scheelite-type barium molybdate was studied in evGW0 from r²SCAN, where its E<sub>g</sub>^dir (evGW₀) equals 6.96 eV. As measured, it has an optical gap of 4.3 eV (scheelite, powder, solid-state synthesis at 900 C, crystallite size 154 nm, UV-Vis absorption).
tetragonal MgHgSi<sub>2</sub>P<sub>4</sub> (I-4) was studied in evGW0 from r²SCAN, where its E<sub>g</sub>^dir (evGW₀) equals 2.40 eV.